Calculated properties

Q: What does r2SCAN+rVV10 give for Sr-doped polar orthorhombic ZrO₂ (Pca2₁) with Sr on 6.25% of cation sites and charge-compensating vacancies on 3.12% of O sites (stress-free, one quasi-random Zr30Sr2O62 cell)?
A: The average transverse effective charge Z*_T of Sr is 2.64 e, the average transverse effective charge Z*_T of Zr is 5.32 e and the average transverse effective charge Z*_T of O is -2.66 e.

Task: estimate the r2SCAN+rVV10 result for Sr-doped monoclinic HfO₂ (P21/c) with Sr on 6.25% of cation sites and charge-compensating vacancies on 3.12% of O sites (clamped to the polar phase's (001) plane at +2% biaxial strain, in its own lowest orientation, one quasi-random Hf30Sr2O62 cell).
Answer: average transverse effective charge Z*_T of Sr 2.63 e, average transverse effective charge Z*_T of Hf 5.08 e and average transverse effective charge Z*_T of O -2.54 e

Task: estimate the r2SCAN+rVV10 result for tetragonal (P42/nmc) Hf₀.₅Zr₀.₅O₂:Sr with Sr at a cation-site fraction of 6.25% and compensating V_O at an O-site fraction of 3.12% (clamped to the polar phase's (001) plane at -2% biaxial strain, in its own lowest orientation, one quasi-random Hf15Zr15Sr2O62 cell) (remark: the tetragonal cell is distorted, and is tetragonal only on average).
Answer: average transverse effective charge Z*_T of Sr 2.62 e, average transverse effective charge Z*_T of Hf 5.21 e, average transverse effective charge Z*_T of Zr 5.33 e and average transverse effective charge Z*_T of O -2.63 e

Task: estimate the r2SCAN+rVV10 result for Sr-doped polar orthorhombic ZrO₂ (Pca2₁) with Sr on 9.38% of cation sites and charge-compensating vacancies on 4.69% of O sites (stress-free, one quasi-random Zr29Sr3O61 cell).
Answer: average transverse effective charge Z*_T of Sr 2.61 e, average transverse effective charge Z*_T of Zr 5.30 e and average transverse effective charge Z*_T of O -2.65 e

Q: What does r2SCAN+rVV10 give for Sr-doped monoclinic HfO₂ (P21/c) with Sr on 3.12% of cation sites and charge-compensating vacancies on 1.56% of O sites (clamped to the polar phase's (001) plane at -2% biaxial strain, in its own lowest orientation, one quasi-random Hf31SrO63 cell)?
A: The average transverse effective charge Z*_T of Sr is 2.70 e, the average transverse effective charge Z*_T of Hf is 5.12 e and the average transverse effective charge Z*_T of O is -2.56 e.

Task: estimate the r2SCAN+rVV10 result for monoclinic (P21/c) ZrO2 with Sr on 6.25% of the cation sites and compensating vacancies on 3.12% of the O sites, with the dopants filling adjacent cation planes in turn, normal to the polar phase's c axis (stress-free, Zr30Sr2O62 cell).
Answer: average transverse effective charge Z*_T of Sr 2.72 e, average transverse effective charge Z*_T of Zr 5.24 e and average transverse effective charge Z*_T of O -2.62 e

Task: estimate the r2SCAN+rVV10 result for tetragonal (P42/nmc) ZrO₂:Sr with Sr at a cation-site fraction of 3.12% and compensating V_O at an O-site fraction of 1.56% (clamped to the polar phase's (111) plane at +3% biaxial strain, in its own lowest orientation, one quasi-random Zr31SrO63 cell) (remark: the tetragonal cell is distorted, and is tetragonal only on average).
Answer: average transverse effective charge Z*_T of Sr 2.62 e, average transverse effective charge Z*_T of Zr 5.31 e and average transverse effective charge Z*_T of O -2.66 e

Q: What does r2SCAN+rVV10 give for Sr-doped polar orthorhombic Hf₀.₅Zr₀.₅O₂ (Pca2₁) with Sr on 3.12% of cation sites and charge-compensating vacancies on 1.56% of O sites ((111) film at 0% biaxial strain, one quasi-random Zr16Hf15SrO63 cell)?
A: The average transverse effective charge Z*_T of Sr is 2.65 e, the average transverse effective charge Z*_T of Hf is 5.23 e, the average transverse effective charge Z*_T of Zr is 5.30 e and the average transverse effective charge Z*_T of O is -2.63 e.

Q: What does r2SCAN+rVV10 give for monoclinic (P21/c) Hf0.75Zr0.25O2 with Sr on 6.25% of the cation sites and compensating vacancies on 3.12% of the O sites (stress-free, one quasi-random Hf23Zr7Sr2O62 cell)?
A: The average transverse effective charge Z*_T of Sr is 2.66 e, the average transverse effective charge Z*_T of Hf is 5.10 e, the average transverse effective charge Z*_T of Zr is 5.16 e and the average transverse effective charge Z*_T of O is -2.56 e.